First-principles data

caesium hydride in Cmcm, No. 63
functional: r²SCAN+rVV10 shifted to the HSE06 gap
direct absorption onset at α = 1 μm⁻¹: 3.59 eV
calculated E_onset − Eg: 0.13 eV
direct absorption onset at α = 10 μm⁻¹: 4.08 eV
589 nm absorption coefficient due to k-conserving transitions: 0.00 per μm
ideal solar cell efficiency for a 0.5 μm thick absorber with direct absorption only: 0.9 %

C10H9ClN2O4 in Pc, No. 7
functional: r²SCAN+rVV10 shifted to the HSE06 gap
direct absorption onset at α = 1 μm⁻¹: 3.80 eV
calculated E_onset − Eg: 0.08 eV
direct absorption onset at α = 10 μm⁻¹: 3.84 eV
589 nm absorption coefficient due to k-conserving transitions: 0.00 per μm
ideal solar cell efficiency for a 0.5 μm thick absorber with direct absorption only: 0.3 %

silicon(IV) oxide in Pnnm, No. 58
functional: r²SCAN shifted to the HSE06 gap
direct absorption onset at α = 1 μm⁻¹: 9.13 eV
calculated E_onset − Eg: 1.68 eV
direct absorption onset at α = 10 μm⁻¹: 9.54 eV
589 nm absorption coefficient due to k-conserving transitions: 0.00 per μm
ideal solar cell efficiency for a 0.5 μm thick absorber with direct absorption only: 0.0 %

MnGeI4 in C2/m, No. 12
functional: r²SCAN+U+rVV10 shifted to the HSE06 gap
direct absorption onset at α = 1 μm⁻¹: 3.04 eV
calculated E_onset − Eg: 0.09 eV
direct absorption onset at α = 10 μm⁻¹: 3.38 eV
589 nm absorption coefficient due to k-conserving transitions: 0.00 per μm
ideal solar cell efficiency for a 0.5 μm thick absorber with direct absorption only: 4.1 %

Rb2ZnO2 in Ibam
functional: r²SCAN shifted to the HSE06 gap
direct absorption onset at α = 1 μm⁻¹: 3.67 eV
calculated E_onset − Eg: 0.09 eV
direct absorption onset at α = 10 μm⁻¹: 4.84 eV
589 nm absorption coefficient due to k-conserving transitions: 0.00 per μm
ideal solar cell efficiency for a 0.5 μm thick absorber with direct absorption only: 0.7 %

MgNa4Ge2S6 in C2, No. 5
functional: r²SCAN shifted to the HSE06 gap
direct absorption onset at α = 1 μm⁻¹: 3.65 eV
calculated E_onset − Eg: 0.01 eV
direct absorption onset at α = 10 μm⁻¹: 4.04 eV
589 nm absorption coefficient due to k-conserving transitions: 0.00 per μm
ideal solar cell efficiency for a 0.5 μm thick absorber with direct absorption only: 0.7 %

CaHf(AsO4)2 in I-4m2
functional: r²SCAN shifted to the HSE06 gap
direct absorption onset at α = 1 μm⁻¹: 6.08 eV
calculated E_onset − Eg: 0.38 eV
direct absorption onset at α = 10 μm⁻¹: 6.91 eV
589 nm absorption coefficient due to k-conserving transitions: 0.00 per μm
ideal solar cell efficiency for a 0.5 μm thick absorber with direct absorption only: 0.0 %

Tl3CuCd2F9 (thallium copper cadmium fluoride) in C2/m, No. 12
functional: r²SCAN shifted to the HSE06 gap
direct absorption onset at α = 1 μm⁻¹: 4.24 eV
calculated E_onset − Eg: 0.12 eV
direct absorption onset at α = 10 μm⁻¹: 6.60 eV
589 nm absorption coefficient due to k-conserving transitions: 0.00 per μm
ideal solar cell efficiency for a 0.5 μm thick absorber with direct absorption only: 0.0 %